{"formula": "indium vacancy near the a-HfO2/a-In2O3 interface", "case": "3.0 Å into the amorphous In2O3 from interface 1", "xc": "HSE06", "remark": "one site in one model; the glass itself may hold the carrier; includes a wider rearrangement of the stack; this method missed its lab check", "defect level (+3/+1) above EV of a-In2O3 [eV]": 0.92, "defect level (+1/-1) above EV of a-In2O3 [eV]": 1.51}